* IrSiTe [P2_1/c]: DFT (PBEsol) volume 19.1 Å³/atom
* Al4Sb3Se [Pmm2]: DFT-LDA volume 21.9 Å³/atom
* MgS [P42/mnm], on the lattice of MgSe: HSE06 hybrid DFT calculated smallest direct gap 3.842 eV
* ScTiB4 [P6/mmm], periodic 1/1 multilayer: r2SCAN meta-GGA formation energy -1.02 eV/atom
* CsKRb2Mg4Bi4 [I4mm]: r2SCAN meta-GGA (remark: doubtful) mean electronic relative permittivity 7.948, long-wavelength refractive index (mean over directions) 2.819
* Sn2SiGe2 [R3m], at 2 GPa: DFT (PBEsol) lowest optical phonon at the zone centre (negative if imaginary) 26.58 cm⁻¹
* Mg2HgZn3Se6 [P3m1]: evGW0@r2SCAN calculated smallest direct gap 1.527 eV
* ordered Hf0.25Ti0.75C [Cmmm]: HSE06 hybrid DFT formation energy -0.99 eV/atom